Within HSE06, the beryllium–fluorine complex (Be$_{\mathrm{Si}}$–F$_{\mathrm{i}}$) in 4H-silicon carbide (P6$_3$mc) (4H polytype, charge 0, spin 1/2, on the hexagonal site of Si, about Cs symmetry, nucleus: Si with 4 C at 1.88 to 1.89 Å, 4.54 Å from the atom with the most spin) is found to have a spin-up minus spin-down electron count in the atom's Voronoi cell of 0.009 electrons, a s-orbital spin population in the atom's PAW sphere of 0.001 electrons, a N$_p$↑ − N$_p$↓ in the atom's PAW sphere of 0.004 electrons and a N$_d$↑ − N$_d$↓ in the atom's PAW sphere of 0.001 electrons. Within HSE06, substitutional molybdenum in cubic diamond (carbon) (charge +1, spin 1/2, about C2v symmetry, nucleus: Mo with 12 C at 1.85 to 2.57 Å, part of the defect and with the most spin) is found to have a spin-up minus spin-down electron count in the atom's Voronoi cell of 0.761 electrons, a s-orbital spin population in the atom's PAW sphere of 0.005 electrons, a N$_p$↑ − N$_p$↓ in the atom's PAW sphere of -0.004 electrons and a N$_d$↑ − N$_d$↓ in the atom's PAW sphere of 0.708 electrons.